Simulation summary

Calculations on the Si-F pair (Si_C–F_i) in 4H-SiC (space group P6_3mc) (4H polytype, charge 0, spin 1/2, on the hexagonal site of C, about Cs symmetry, nucleus: Si with 3 C at 1.84 to 1.86 Å and 1 Si at 2.24 Å, 2.24 Å from the atom with the most spin) with HSE06 (remark: this charge is never the stable one) yield a Voronoi spin population of the atom of 0.220 electrons, a s-projected spin magnetization within the atom's PAW sphere of 0.013 electrons, an integrated p spin density inside the atomic PAW sphere of 0.108 electrons and a d-projected spin magnetization within the atom's PAW sphere of 0.015 electrons.
Calculations on the F-Sn pair (FO–SnHf) in monoclinic HfO2 (space group P2_1/c) (charge 0, spin 1/2, on the O site with 3 Hf at a mean 2.08 Å, about C1 symmetry, nucleus: Sn with 5 O at 2.05 to 2.32 Å and 1 F at 2.34 Å, part of the defect and with the most spin) with PBEsol on HSE06 geometries (remark: this charge is never the stable one) yield a Voronoi spin population of the atom of 0.366 electrons.
Calculations on Hg on Si's site in zinc-blende SiGe (space group F-43m) (an ordered alloy, charge +1, spin 3/2, about Td symmetry, nucleus: Ge with 4 Si at 2.40 Å, 6.08 Å from the atom with the most spin, mean of 12 alike) with HSE06 (remark: the ground state is unsure; probably depends on the cell's size; sensitive to the k-mesh) yield a Voronoi spin population of the atom of 0.034 electrons, a s-projected spin magnetization within the atom's PAW sphere of 0.002 electrons, an integrated p spin density inside the atomic PAW sphere of 0.021 electrons and a d-projected spin magnetization within the atom's PAW sphere of 0.001 electrons.
Calculations on the Sb–vacancy pair (E center) (SbGe–VGe) in Ge (at the measured lattice, charge -2, spin 1/2, about Cs symmetry, nucleus: Ge with 4 Ge at 2.45 to 2.46 Å, 4.28 Å from the atom with the most spin, mean of 2 alike) with DD-PBE0 on HSE06 geometries (remark: probably depends on the cell's size) yield a Voronoi spin population of the atom of 0.017 electrons.
Calculations on the Si-vacancy pair (SiAl–VN) in AlN (charge -1, spin 1/2, about Cs symmetry, nucleus: Al with 3 N at 1.93 to 1.95 Å, 2.71 Å from the atom with the most spin, mean of 2 alike) with HSE06 yield a Voronoi spin population of the atom of 0.172 electrons, a s-projected spin magnetization within the atom's PAW sphere of 0.034 electrons, an integrated p spin density inside the atomic PAW sphere of 0.039 electrons and a d-projected spin magnetization within the atom's PAW sphere of 0.005 electrons.
Calculations on Co on B's site in BN (space group F-43m) (charge 0, spin 1, about Cs symmetry, nucleus: Co with 4 N at 1.77 to 1.79 Å, part of the defect and with the most spin) with HSE06 yield a Voronoi spin population of the atom of 1.638 electrons, a s-projected spin magnetization within the atom's PAW sphere of 0.005 electrons, an integrated p spin density inside the atomic PAW sphere of 0.125 electrons and a d-projected spin magnetization within the atom's PAW sphere of 1.482 electrons.
With r²SCAN on HSE06 geometries, we obtain for the Cd-F pair (Cd_Ga–F_i) in GaN (charge -1, spin 1/2, about C1 symmetry, nucleus: Cd with 4 N at 2.15 to 2.52 Å and 1 F at 2.37 Å, part of the defect, 2.52 Å from the atom with the most spin) a Voronoi spin population of the atom of 0.023 electrons.
Calculations on the Hf-N pair (HfLa–NO) in A-La2O3 (charge +1, spin 1/2, on the O site with 6 La at a mean 2.73 Å, about C1 symmetry, nucleus: La with 6 O at 2.36 to 2.77 Å and 1 N at 2.65 Å, 2.65 Å from the atom with the most spin) with PBEsol on HSE06 geometries (remark: this charge is never the stable one) yield a Voronoi spin population of the atom of 0.041 electrons.
With r²SCAN on HSE06 geometries, we obtain for Mg on C's site next to Sn on C's site in C (space group Fd-3m) (charge -1, spin 1/2, about C1 symmetry, nucleus: C with 4 C at 1.47 to 1.57 Å, 2.38 Å from the atom with the most spin) a Voronoi spin population of the atom of 0.014 electrons.
With PBEsol on HSE06 geometries, we obtain for the B-Ti pair (BSi–TiHf) in hafnon (HfSiO4) (charge 0, spin 1/2, about Cs symmetry, nucleus: Ti with 8 O at 1.98 to 2.28 Å, part of the defect, 2.03 Å from the atom with the most spin) (remark: a lower, rearranged state exists) a Voronoi spin population of the atom of -0.037 electrons.
Calculations on O on P's site next to interstitial H in zinc-blende GaP (space group F-43m) (charge +1, spin 1/2, about Cs symmetry, nucleus: Ga with 4 P at 2.35 to 2.36 Å, 3.73 Å from the atom with the most spin, mean of 2 alike) with DD-PBE0 on HSE06 geometries (remark: this charge is never the stable one) yield a Voronoi spin population of the atom of 0.019 electrons.
Calculations on Hf on Si's site next to O on N's site in β-Si3N4 (space group P63/m) (charge 0, spin 1/2, on the N site with 3 Si at a mean 1.73 Å, about Cs symmetry, nucleus: Si with 4 N at 1.68 to 1.76 Å, 2.95 Å from the atom with the most spin, mean of 2 alike) with DD-PBE0 on HSE06 geometries (remark: this charge is never the stable one) yield a Voronoi spin population of the atom of 0.072 electrons.
Calculations on Ca incorporated on the Sn sublattice (CaSn) in rutile SnO2 (charge -1, spin 1/2, about Cs symmetry, nucleus: Sn with 6 O at 1.96 to 2.14 Å, 2.14 Å from the atom with the most spin) with DD-PBE0 on HSE06 geometries yield a Voronoi spin population of the atom of -0.006 electrons.
Calculations on the Mg-W pair (MgHf–WHf) in ordered Hf0.5Zr0.5O2 (space group Pc) (polar orthorhombic phase, Hf and Zr in alternate (001) planes, charge -2, spin 1, about C1 symmetry, nucleus: O with 1 W at 2.09 Å, 2 Zr at 2.16 to 2.25 Å and 1 Hf at 2.24 Å, 2.09 Å from the atom with the most spin) with r²SCAN on HSE06 geometries yield a Voronoi spin population of the atom of 0.062 electrons.
With DD-PBE0 on HSE06 geometries, we obtain for Si on Ga's site next to a vacancy of As in zinc-blende GaAs (space group F-43m) (charge +1, spin 1/2, about Cs symmetry, nucleus: Ga with 3 As at 2.49 to 2.59 Å, 3.73 Å from the atom with the most spin, mean of 2 alike) (remark: this charge is never the stable one) a Voronoi spin population of the atom of 0.046 electrons.
Calculations on Y incorporated on the Ti sublattice (YTi) in anatase TiO2 (space group I4_1/amd) (charge 0, spin 1/2, about C2v symmetry, nucleus: Y with 6 O at 2.12 to 2.33 Å, part of the defect, 2.33 Å from the atom with the most spin) with PBEsol on HSE06 geometries (remark: a lower, rearranged state exists) yield a Voronoi spin population of the atom of -0.001 electrons.